DFT results

At the harmonic transition-state theory on rev-vdW-DF2 level, the reaction Ru(hfac)2(CO)2* → Ru(hfac)(CO)2* + hfac* on Ru(0001) precovered with 0.6 hfac per nm² (1.59 nm² cell, hfac: hexafluoroacetylacetonate) (remark: this method missed its lab check on clean surfaces' barriers; any barrier to entering the layer is left out; DFT didn't follow the whole path; may be too fast, as any rise to the separated fragments isn't counted) shows a common logarithm of the reaction probability per surface collision from the gas phase at 300 °C, layer blocking not included of 0.0.

According to PBEsol (partly with r2SCAN force constants) + T-matrix and Boltzmann transport, substitutional Ag on the Zn site in wurtzite zinc monoxide (direction-averaged, q = -1, n_def = 1e20 cm⁻³, carrier-phonon scattering not included) (remark: the same calculation in r2SCAN missed its lab check on dopants that give free carriers; rough, as an atom is too loosely held to be harmonic) has a lattice thermal conductivity κL at room temperature in the mass-only approximation for defect scattering of 41.1 W/(m·K).

At the r2SCAN+rVV10 level, 2-atom Zn cluster on H-covered Si(100)-(2×1), each dimer atom bearing one H (lowest-energy 3D or upright configuration) shows a shortest Zn-Zn distance in the cluster of 2.65 Å, a shortest distance to a surface Si atom of 2.82 Å, a total Bader charge of the cluster of 0.16 e, a sum of the Hirshfeld spin moments of the cluster atoms of 0.0 μ_B and an E_adh (vs. isolated cluster at its as-adsorbed geometry, positive if bound) of 0.61 eV.

At the r2SCAN+rVV10 level, the band of the O-H stretch of weakly hydrogen-bonded OH bonded to three La (the lower in wavenumber of 2 such; one mode per cell) at the reacting site before the step O-HfCl3* + H2O → O-HfCl2(OH)* + HCl (earlier: HfCl4 binds at O-H and loses Cl as HCl) on hydroxylated hexagonal La₂O₃(0001) at a coverage of 10.0 OH per nm² (computational cell 1.2 nm² in area) (remark: one of several forms of this termination) shows an average length of the stretching bonds of 0.969 Å, a Cartesian interatomic force constant along the bond of 46.7 eV/Å² and a hydrogen-bonded H···Cl separation of 2.49 Å.